Formula & Case & Theory & Remark & Molecular adsorption energy (negative if bound) [eV] \\
\hline
amorphous SiO2 with 4.1 OH/nm² & tetrakis(dimethylamido)titanium adsorbed, 1.45 nm² periodic slab model & optB88-vdW//r²SCAN+rVV10 & not checked against measurements; one patch of a glass that a learned potential made; the slab has a lower form & -1.47 \\
W (110), bare & MoCl5 adsorbed on a full inhibitor layer of thiophene (bound by thiophene → C4H4S*; 2.7 per nm²), less one molecule per cell,, 1.48 nm² periodic slab model & r²SCAN+rVV10 & not checked against measurements & -4.51 \\
amorphous HfO2 with 6.7 OH per nm² & bis(ethylcyclopentadienyl)ruthenium adsorbed on a full inhibitor layer of butanethiol (bound by BuSH + OH* → C4H9S* + H2O; 3.3 per nm²), less one molecule per cell,, 1.19 nm² cell & rev-vdW-DF2//r²SCAN+rVV10 & not checked against measurements; one patch of a glass that a learned potential made & -1.00 \\
amorphous Al2O3 with 7.2 OH/nm² & MoOCl4 adsorbed on a full inhibitor layer of aniline (bound by aniline + OH* → C6H6N* + H2O; 4.5 per nm²), 1.11 nm² periodic slab model & HSE06-D3(BJ)//r²SCAN+rVV10 & not checked against measurements; its electronic state is in doubt; one patch of a glass that a learned potential made; the adsorbed precursor is ionized, so this holds only at about one per cell; the slab has a lower form & -0.74 \\
amorphous Si3N4 with 4.3 NH2 and 4.3 NH per nm² & HfCl4 adsorbed on a full inhibitor layer of benzenethiol (bound by PhSH + NH2* → C6H5S* + NH3; 3.4 per nm²), less one molecule per cell,, 1.16 nm² cell & rev-vdW-DF2//r²SCAN+rVV10 & not checked against measurements; one patch of a glass that a learned potential made; the slab has a lower form & -1.14 \\
bare Cu(111) & RuO4 adsorbed on a full inhibitor layer of butanethiol (bound by BuSH → C4H9S* + ½ H2; 6.1 per nm²), 1.48 nm² cell & r²SCAN+rVV10 & not checked against measurements; the adsorbed precursor is ionized, so this holds only at about one per cell & -0.90 \\
Mo (110), bare & bis(ethylcyclopentadienyl)ruthenium adsorbed on a full inhibitor layer of aniline (bound by aniline → C6H6N* + ½ H2; 2.6 per nm²), 1.54 nm² periodic slab model & optB88-vdW//r²SCAN+rVV10 & not checked against measurements & -0.89 \\
Ru (0001), bare & tricarbonyl(1,3-cyclohexadiene)ruthenium adsorbed on a full inhibitor layer of 3-hexyne (bound by hexyne → C6H9* + ½ H2; 3.2 per nm²), 1.57 nm² periodic slab model & optB88-vdW//r²SCAN+rVV10 & not checked against measurements & -0.60 \\
bare TiN(100) & MoCl5 adsorbed on a full inhibitor layer of 1,2,4-triazole (bound by triazole → C2H2N3* + ½ H2; 5.6 per nm²), less one molecule per cell,, 1.78 nm² cell & optB88-vdW//r²SCAN+rVV10 & not checked against measurements & -1.55 \\
amorphous Ta2O5 with 4.7 OH/nm² & MoCl5 adsorbed on a full inhibitor layer of aniline (bound by aniline + OH* → C6H6N* + H2O; 3.9 per nm²), 1.27 nm² periodic slab model & r²SCAN+rVV10 & not checked against measurements; its electronic state is in doubt; one patch of a glass that a learned potential made; the adsorbed precursor is ionized, so this holds only at about one per cell; the slab has a lower form & -0.93 \\